We ran r²SCAN on CdMg$_6$SiZn$_4$ [Cmmm] and found that its V/N is 18.1 Å³/atom.